{"formula": "magnesium orthovanadate", "sg": "Cmce", "xc": "r2SCAN+rVV10", "magnetic moment per atom [μ_B/atom]": 0.00}
{"formula": "SnGe6Si", "sg": "P-42m", "xc": "r2SCAN+rVV10", "theoretical density [g/cm³]": 5.12, "energy relative to the most stable decomposition products [meV atom⁻¹]": 43, "cohesion energy [eV/atom]": 4.04}
{"formula": "ThZr2O6", "sg": "C2/m", "xc": "DFT-r2SCAN", "ΔHf [eV/atom]": -3.82}
{"formula": "Y3RhC4", "sg": "C2/m", "case": "(20-1) surface", "xc": "r2SCAN+rVV10", "γ_surf [J/m²]": 1.29}